| Compound | Symmetry | Case | Method | Result |
|---|---|---|---|---|
| (010)-oriented monoclinic Ba4 Br5 Sb1 surface | C2/m | 4.9 Å thick layer | HSE06 | calculated direct gap Eg,dir 1.791 eV |
| monoclinic Au4 Ge4 La3 Y1 | C2/m | - | r2SCAN | ρ_calc 9.392 g/cm³; nearest-neighbor distance averaged over all atoms 2.775 Å; cell parameter a 18.04 Å; lattice parameter b 4.451 Å; length of lattice vector c 7.716 Å; angle β between the conventional lattice vectors a and c 115.3 deg |
| monoclinic As3 Ga2 In1 | C2 | - | r2SCAN | mean atomic volume 24.5 Å³ per atom |
| orthorhombic La4 Ni3 Sb8 | Fmm2 | - | TASK | density of states N(E) averaged over approximately EF ± 0.4 eV 0.508 states/eV per atom |